DFT results

Task: estimate the DFT-r2SCAN result for the (001) surface of K2NiF4-type K2CoF4 (space group I4/mmm) (13.0 Å film).
Answer: magnetic moment 0.43 Bohr magnetons per atom